HfMn2Co3Sb3 (Imm2) / DFT (r2SCAN) / mean atomic volume 17.4 Å³/atom
SrV10O15 (Cmce) / r2SCAN+U with independent particles and r2SCAN+U's gap, where absorption reaches 1 per μm (remark: by direct transitions alone, 0.05 eV above the indirect gap) / absorption onset (α = 1 μm⁻¹) 0.89 eV
Ba2CaBi2 (Pnma) / r2SCAN+rVV10 / energy above the convex hull of competing phases 0 meV/atom
Ta3WN4 (P-6m2) / r2SCAN, from the Fermi surface / directionally averaged Drude plasma energy 4.37 eV